DFT results

| formula | symmetry | theory | V$_{zz}$(I) [10²¹ V/m²] | asymmetry parameter of the electric field gradient at the iodine site | ¹²⁷I NQR frequency ν$_2$ (±3/2 ↔ ±5/2) [MHz] |
|---|---|---|---|---|---|
| CsIBr2 | Pnma | r2SCAN+rVV10 | 160.24 | 0.02 | 799.7 |
| beta-tellurium(I) iodide | - | r2SCAN+D4 | 99.37 | 0.01 | 495.9 |
| triclinic SbIO$_2$F$_4$ | P-1 | r2SCAN+D4 | -191.42 | 0.26 | 942.6 |
| monoclinic TaIO$_2$F$_4$ | C2 | r2SCAN+D4 | -201.18 | 0.20 | 996.5 |
| TaI2ClF6 | P21212 | DFT-r2SCAN | 211.44 | 0.05 | 1054.6 |